We ran r2SCAN+rVV10 with HSE06 band edges on Fm-3m Na2O(111) on P63mc ZnO(0001)A and found that its valence band offset (Na₂O relative to ZnO) is -0.00904 eV and its conduction band offset (Na₂O relative to ZnO) is 1.06 eV.
We ran r2SCAN+rVV10 on a titanium diselenide contact to single-layer α-In₂Se₃ (tetrahedral indium down) and found that its work of adhesion W_adh for rigid separation is 0.234 J m⁻², its sheet-to-surface distance is 3.41 Å, its WF of the contact is 5.53 eV and its VL shift on addition of the two-dimensional layer is 1.08 eV.